Simulation summary

Within ωB97M-V//r²SCAN+rVV10, AlMe3 adsorbed on fluorinated monoclinic HfO2(-111), with 18.3 F per nm² (intact molecule, surface coverage 0.76 nm^-2) (remark: not checked against measurements; partly dissociated, with a bond stretched by over 18%; the surface is metastable, as it has a lower form; at best metastable, as a reacted form is lower in r2SCAN+rVV10; a bond of the surface opens) is found to have a binding energy relative to ½ Al2Me6(g) (negative = more stable than the free dimer) of -0.50 eV.
the gas-phase dissociation GaMe(Me-amd)⁺ → Ga(Me-amd) + CH3⁺ (Me-amd: N,N'-dimethylacetamidinato) was studied in ωB97M-V//ωB97X-D3(BJ) (remark: not checked against measurements), where its D(0 K) equals 5.89 eV.
A C atom (in C12H16HfN; bonded to 3 H and C; one of 2 alike) of the adsorbed product of the step O-Hf(MeCp)2(OMe)* + NH3 → O-Hf(MeCp)2(NH2)* + MeOH (earlier: Hf(MeCp)2Me(OMe) binds at O-H and loses Me as CH4) on α-cristobalite SiO₂(101) slab with single (Q3) silanols at a coverage of 4.9 nm⁻² (surface coverage 0.61 nm⁻²) was studied in PBEsol ΔSCF on r²SCAN+rVV10 geometries (remark: not checked against measurements; the product may have lower forms), where its core-level C 1s binding-energy shift (relative to C bonded to 3 H and C in gaseous Hf(MeCp)2Me(OMe)) equals 0.33 eV.
Within DFT-HSE06, Ge+Ti co-substituted Hf₀.₅Zr₀.₅O₂ with the tetragonal P42/nmc structure (cation-site fractions: 6.25% Ge, 6.25% Ti) (fully relaxed, single Hf₁₄Zr₁₄Ge₂Ti₂O₆₄ SQS) (remark: not checked against measurements; the tetragonal cell is distorted, and is tetragonal only on average; the cell is held, and may deform if free) is found to have an ε∞ (mean) of 4.49.
Within PW6B95-D3(BJ)//ωB97X-D3(BJ), an intermediate complex in the gas-phase insertion reaction of HfCl₄ with SiF₂ forming Hf(SiClF₂)Cl₃ (on the singlet surface, new bonds made with the old ones still present) (remark: not checked against measurements) is found to have a H_rel (298 K, separated reactants as zero) of -52.8 kJ mol⁻¹.
the reaction MoI4* + SiH3* → MoI3* + SiH3I* on Si-terminated hexagonal MoSi2(10-11) was studied in optB88-vdW//rev-vdW-DF2 (remark: this method puts whole depositions too far uphill; the surface itself rearranges), where its reaction energy at infinite separation of the adsorbed species equals 0.43 eV.
Al₀.₆₇Sc₀.₃₃N in the zinc blende structure with calcium occupying 4.17% of the cation sites and oxygen 4.17% of the anion sites (fully relaxed, single Al₃₀Sc₁₆Ca₂N₄₆O₂ SQS) was studied in DFT-r2SCAN (remark: not checked against measurements), where its energy relative to the wurtzite phase equals 127.0 meV per formula unit.
The reaction O-H* + MoCl5 → O-MoCl4* + HCl at a full inhibitor layer of butylphosphonic acid (bound by BuPO3H2 + OH* → PC4H10O3* + H2O; 4.5 per nm²), less one molecule per cell, on m-ZrO₂(-111) hydroxylated with 4.5 bridging OH nm⁻² (supercell area of 1.33 nm²) was studied in r²SCAN+rVV10 (remark: not checked against measurements; a surface atom is drawn up, over an unknown barrier; other bonds change too; the reference layer relaxed to a lower form), where its energy change of reaction from isolated reactants to adsorbed products equals -1.47 eV.